PET-OMat-S (machine-learned potential) gives monoclinic CuAgZnZrSe₄ (C2) a formation energy referenced to the Fmm2 phases of Cu₂ZnZrSe₄ and Ag₂ZnZrSe₄ of 1.413 meV atom⁻¹.